Calculated properties

tetragonal CoNi4Si10 (I4/m, tetragonal), (101) facet, film thickness 9.1 Å
functional: vdW-DF-C09
vacuum work function: 4.9 eV

monoclinic TaNb2W8 (C2/m, monoclinic), (001) facet, film thickness 20.6 Å
functional: DFT-LDA
vacuum work function: 4.2 eV

TaAu2Cu, (110) slab, ~8 Å thick, outermost Au replaced by Pd
functional: HSE
vacuum work function: 4.3 eV

cubic MnRu2As (Fm-3m, cubic), (110) facet, film thickness 4.2 Å
functional: DFT-LDA
vacuum work function: 4.8 eV

orthorhombic V2Ru2Ga (Cmcm, orthorhombic), (010) facet, film thickness 10.6 Å
functional: optB86b-vdW
vacuum work function: 5.2 eV

PdGaF6 (P-1), (010) surface, 3.7 Å film
functional: HSE
vacuum work function: 10.5 eV

monoclinic Ca2AgCu2 (C2/c, monoclinic), (010) facet, film thickness 8.4 Å
functional: GGA-PBEsol
vacuum work function: 3.2 eV

orthorhombic InBiO4 (Cmmm, orthorhombic), (100) facet, film thickness 10.2 Å
functional: r²SCAN
vacuum work function: 7.4 eV

monoclinic Rh5Cu (C2/m, monoclinic), (010) facet, film thickness 3.8 Å
functional: r2SCAN+D3(BJ)-ATM
vacuum work function: 5.1 eV

TiMoSe4, Se-site As (As(Se)) (next to 1 Mo and 2 Ti) in a sheet, doped with 12.5% arsenic
functional: HSEsol
remark: doubtful
vacuum work function: 5.7 eV

TiW3 (Fm-3m), (110) surface, 4.4 Å film
functional: r2SCAN+SOC
vacuum work function: 4.7 eV

monoclinic Ca2PtAu (P21/m, monoclinic), (010) facet, film thickness 8.8 Å
functional: r²SCAN
vacuum work function: 3.0 eV

monoclinic Ca2RuRhO6 (C2/m, monoclinic), (110) facet, film thickness 11.9 Å
functional: HSE
remark: doubtful
vacuum work function: 4.9 eV

trigonal Rh2Co (P-3m1, trigonal), (10-10) facet, film thickness 9.1 Å
functional: HSE
vacuum work function: 4.6 eV

tetragonal VW8 (I4/mmm, tetragonal), (100) facet, film thickness 18.8 Å
functional: r²SCAN
vacuum work function: 4.2 eV

hexagonal Ca2RhIn3 (P63/mmc, hexagonal), (10-10) facet, film thickness 5.1 Å
functional: GGA-PBEsol
vacuum work function: 3.1 eV

VMn3Te8, Mn-site Ga (Ga(Mn)) in a sheet, 1 out of 9
functional: BEEF-vdW
vacuum work function: 5.1 eV

IrRh2, (001) slab, ~11 Å thick, outermost Ir replaced by Cu
functional: GGA-PBEsol
vacuum work function: 5.0 eV

Pd2AuCu2, (001) slab, ~9 Å thick ({110} of the parent tetragonal lattice), outermost Pd replaced by Zn
functional: r²SCAN
vacuum work function: 4.2 eV

monoclinic In2AlF6 (C2/m, monoclinic), (010) facet, film thickness 10.8 Å
functional: HSE
remark: doubtful
vacuum work function: 5.6 eV

V3Mo4 (I4/mmm), (100) surface, 4.6 Å film
functional: r2SCAN+SOC
vacuum work function: 4.0 eV

tetragonal Ti2Ni (I4/mmm, tetragonal), (101) facet, film thickness 14.2 Å
functional: HSE
vacuum work function: 3.1 eV

BaCa2Au2 (Cmc21), (110) surface, 8.3 Å film
functional: HSE
vacuum work function: 2.5 eV

Hf2S3, (010) slab, ~11 Å thick, outermost S replaced by Te
functional: HSE
vacuum work function: 4.1 eV